First-principles data

| Formula | System | Functional | Remark | Result |
|---|---|---|---|---|
| hydroxylated monoclinic HfO2(001), with 7.6 bridging OH per nm² | reaction O-H* + AlMe3 → O-AlMe2* + CH4 (first ligand exchange), 1.06 nm² surface cell | transition-state theory on RPBE//r2SCAN+rVV10 | r2SCAN+rVV10 missed its lab check on barriers | log10 k for the surface reaction of the adsorbed reactant (k in s⁻¹, 100 °C) 11.0; log10 k for the surface reaction of the adsorbed reactant (k in s⁻¹, 200 °C) 11.6; log10 k for the surface reaction of the adsorbed reactant (k in s⁻¹, 300 °C) 11.9 |
| α-cristobalite SiO2(101) with 4.9 single silanols per nm² | reaction O-AlEt2* + H2O → O-AlEt(OH)* + C2H6 (co-reactant's ligand exchange; following O-H* + AlEt3 → O-AlEt2* + C2H6; the grafted Al is bonded to one O and one OH of the surface), 1.63 nm² cell | transition-state theory on HSE06-D3(BJ)//r2SCAN+rVV10 | r2SCAN+rVV10 missed its lab check on barriers | log10 k (s⁻¹) for barrier crossing from the adsorbed state, 400 °C 7.2 |
| otherwise H-covered Si(001)-(2×1) with an in-plane strain of +3.0% | reaction Cl* + H* → HCl(g) (recombinative desorption) with one atom from each of two neighbouring top atoms that aren't dimerised (SiH-Cl and SiH-H), surface cell area 2.51 nm² | transition-state theory on RPBE//r2SCAN+rVV10 | r2SCAN+rVV10 missed its lab check on barriers; a lower path may exist | common logarithm of the reaction rate constant over the barrier (s⁻¹) at T = 400 °C -2.3; common logarithm of the reaction rate constant over the barrier (s⁻¹) at T = 600 °C 1.2; common logarithm of the reaction rate constant over the barrier (s⁻¹) at T = 800 °C 3.4; common logarithm of the reaction rate constant over the barrier (s⁻¹) at T = 1000 °C 4.9 |
| Au(111) + 5.2 Cl nm⁻² (terrace) | etch step *AuCl + *Cl → AuCl2(g) (the Au is an adatom, and takes Cl from the terrace), surface unit cell of 1.16 nm² | transition-state theory on rev-vdW-DF2//r2SCAN+rVV10 | not checked against measurements; the products lie above the transition state | log10(k [s⁻¹]) of the activated step at 25 °C 8.8; log10(k [s⁻¹]) of the activated step at 250 °C 10.4; log10(k [s⁻¹]) of the activated step at 600 °C 11.2 |
| clean Si(001)-(2×1) with a subsurface Sn atom under the reaction site | reaction SiH3CH3(g) → SiH2CH3* + H* (dissociative adsorption) at the two atoms of one dimer (bare Si and bare Si), surface cell area 2.36 nm² | transition-state theory on rev-vdW-DF2//r2SCAN+rVV10 | r2SCAN+rVV10 missed its lab check on barriers | log10 k (s⁻¹) for barrier crossing from the adsorbed state, 800 °C 10.6; log10 k (s⁻¹) for barrier crossing from the adsorbed state, 1000 °C 10.8 |
| H-covered Si(001)-2×1 | reaction Ge2H6(g) + H* → GeH3* + GeH4(g) (exchange with a surface group; the molecule's Ge atom gives one of its own H atoms to the leaving group, and takes the surface's) at a surface Ge atom next to Ge, 2.36 nm² cell | transition-state theory on ωB97M-V//r2SCAN+rVV10 | not checked against measurements | log10 k (s⁻¹) for barrier crossing from the adsorbed state, 800 °C 5.6; log10 k (s⁻¹) for barrier crossing from the adsorbed state, 1000 °C 6.9 |
| otherwise clean Ge(001)-2×1 with its in-plane lattice constant strained by −1.5% | reaction PH2* → PH* + H* (decomposition of an adsorbed fragment; the group's H moves to a surface Ge atom that is two bonds from its site, and its P atom bonds to a surface Ge atom that is two bonds from its site) at the two atoms of one dimer (Ge-PH2 and Ge-H), surface cell area 2.48 nm² | transition-state theory on RPBE//r2SCAN+rVV10 | r2SCAN+rVV10 missed its lab check on barriers; a state with two lone dangling bonds may have a lower, spin-polarized form; its electronic state is in doubt; the path was followed in a higher electronic state | common logarithm of the reaction rate constant over the barrier (s⁻¹) at T = 300 °C 1.9; common logarithm of the reaction rate constant over the barrier (s⁻¹) at T = 400 °C 3.5; common logarithm of the reaction rate constant over the barrier (s⁻¹) at T = 500 °C 4.8 |
| otherwise H-covered Si(001)-2×1, with one As atom in the nearest like top site that isn't bonded to the site | reaction Si2H6(g) → SiH3* + SiH3* (dissociative adsorption) at the two atoms of one dimer (bare Si and bare Si), no H on As, 2.36 nm² cell | transition-state theory on HSE06-D3(BJ)//r2SCAN+rVV10 | r2SCAN+rVV10 missed its lab check on barriers | log10 k (s⁻¹) for barrier crossing from the adsorbed state, 800 °C 10.2; log10 k (s⁻¹) for barrier crossing from the adsorbed state, 1000 °C 10.6 |